Calculated properties

According to DFT (r2SCAN), Zn substituting for In in TiAuIn2 [P4/mmm] (1 in 16) has a density of states N(E) averaged over approximately E_F ± 0.4 eV of 0.537 states/eV per atom. At the DFT (r2SCAN) level, Sn substituting for Fe in Fe3Ge [Pm-3m] (4.17% Sn) shows a density of states N(E) averaged over approximately E_F ± 0.4 eV of 0.492 states/eV per atom, a spin polarisation of the electronic states near the Fermi level of -19.85 %, a total spin moment m_s of the cell of 60.08 μ_B and a largest local spin magnetic moment μ_spin of 2.786 μ_B. At the DFT (LDA) level, Zn at the Al position (next to 2 Co and 6 Ru) in Ru2CoAl3 [Fmmm] (1 in 12) shows a density of states N(E) averaged over approximately E_F ± 0.4 eV of 0.786 states/eV per atom. At the HSE03 level, a neutral vacant Ta site (site 1 of 2) in ordered Ta0.75Nb0.25W [Pmmm] (32-atom cell) shows a density of states N(E) averaged over approximately E_F ± 0.4 eV of 0.698 states/eV per atom. According to DFT (PBEsol), a neutral vacant Mg site in MgY3Ir2RhZn2 [Amm2] (36-atom cell) has a density of states N(E) averaged over approximately E_F ± 0.4 eV of 0.459 states/eV per atom. At the HSE03 level, Ti4C2SSe [P-6m2] shows a density of states N(E) averaged over approximately E_F ± 0.4 eV of 0.254 states/eV per atom. At the vdW-DF2 level, Zr2Pd9Ga [P4/mmm] shows a density of states N(E) averaged over approximately E_F ± 0.4 eV of 0.295 states/eV per atom. At the DFT (r2SCAN) level, Cd2Cu3Si [P63/mmc] (remark: doubtful) shows a density of states N(E) averaged over approximately E_F ± 0.4 eV of 0.211 states/eV per atom.